hexagonal ordered In0.5Ga0.5Se (space group P-6m2) / PBE+D3(BJ) / V/N 27.0 Å³/atom
BCT-ZnO, ε_biax = +1% in the (001) plane, all other strains zero / GGA-PBE (remark: doubtful) / total (electronic + ionic) dielectric constant 10.6 [lab value: unstrained ZnO (P63mc): static permittivity 9.26]
tetragonal Fe3Co2 (space group I4/mmm) / GGA-PBEsol / density of electronic states g(E) within roughly 0.2 eV on either side of the Fermi level 0.707 states/eV per atom / electron spin polarization in an energy window around E_F -56.63 % / max. atomic spin moment m_s 2.696 Bohr magnetons
orthorhombic W3N8 (space group Cmmm) / LDA / density of electronic states g(E) within roughly 0.4 eV on either side of the Fermi level 0.777 states/eV per atom
tetragonal EuCa (space group P4/mmm) / SevenNet-0 (machine-learned potential) (remark: not the ground state) / elastic stiffness constant C44 10.12 GPa / Poisson's ratio ν_H in the Hill approximation 0.311 / longitudinal acoustic velocity (polycrystalline average) 2.639 km s⁻¹ / transverse wave speed c_T in a polycrystalline solid 1.383 km s⁻¹ / Debye temperature from elastic constants 131.3 K
InGa2N3 (space group P63mc) / GGA-PBE / K_0 148 GPa
trigonal RhCo (space group P3m1), P3m1 atomic arrangement with 38% mixed pairs / MACE-MPA-0 (machine-learned potential) / enthalpy of formation 0.07 eV atom⁻¹
YAlN2 (space group P3m1) / GGA-PBEsol / K_0 138 GPa